r2SCAN+rVV10 run on Ag₂BaGeSe₄ in I222 finished: vibrational free energy (50 K) = 21 meV/atom, vibrational free energy (100 K) = 13 meV/atom, vibrational free energy (200 K) = -16 meV/atom, vibrational free energy (298 K) = -56 meV/atom, vibrational free energy (600 K) = -223 meV/atom, vibrational free energy (1000 K) = -505 meV/atom
r2SCAN run on AgRbO in I4/mmm finished: rms displacement along one axis at 0 K (Rb) = 0.052 Å, rms displacement along one axis at 0 K (Ag) = 0.046 Å, rms displacement along one axis at 0 K (O) = 0.065 Å